| crystal | symmetry | functional | remark | result | lab value |
|---|---|---|---|---|---|
| ThTe2 | P4/nmm | r²SCAN+rVV10 | - | density 8.35 g cm⁻³; decomposition energy ΔE_d (compound minus competing phases) 118 meV atom⁻¹; cohesive energy of the solid 5.09 eV atom⁻¹ | - |
| Nb3S4 | Pmma | DFT (r2SCAN) | - | rigidity modulus 81 GPa; Young's modulus (Y) 197 GPa | - |
| Si3As4 | P-43m | r²SCAN+rVV10 | - | enthalpy of formation -0.06 eV atom⁻¹ | - |
| MgAlPO | P2 | r²SCAN+rVV10 | - | enthalpy of formation -1.78 eV atom⁻¹ | - |
| α-B6O | - | DFT (r2SCAN) | - | density 2.62 g cm⁻³; decomposition energy ΔE_d (compound minus competing phases) -41 meV atom⁻¹; cohesive energy of the solid 6.47 eV atom⁻¹ | density = 2.65 g/cm³ (B4C type, powder, calculated from cell for B12O2, X-ray density) |
| cristobalite-type PON (011) | I2_12_12_1 | DFT (r2SCAN) | may be polar | E_surf 2.02 J m-2 | - |
| MgAg2GePo4 | I-4 | DFT (r2SCAN) | - | magnetic moment 0.00 μ_B/atom | - |
| Ag4RuO5 | P-1 | DFT (r2SCAN) | - | density 7.51 g cm⁻³; decomposition energy ΔE_d (compound minus competing phases) 15 meV atom⁻¹; cohesive energy of the solid 3.66 eV atom⁻¹ | - |
| Zr2SiO6 | P-1 | DFT (r2SCAN) | - | enthalpy of formation -3.44 eV atom⁻¹ | - |
| CaCl2-type PtO2 | - | r²SCAN+U | - | magnetic moment 0.00 μ_B/atom | - |
| La5GdO8 (0001) | P3m1 | DFT (r2SCAN) | - | E_surf 0.60 J m-2 | - |
| D024 TiNi3 | - | DFT (r2SCAN) | - | rigidity modulus 108 GPa; Young's modulus (Y) 277 GPa | - |